{"formula": "Bi4Se3SCl4", "sg": "Pm", "xc": "MACE-MPA-0+D3(BJ) (machine-learned potential)", "remark": "doubtful: the cell and its end members may not have kept one structure", "enthalpy of mixing ΔH_mix from the Pnma end members BiSCl and BiSeCl [meV atom⁻¹]": 4.532}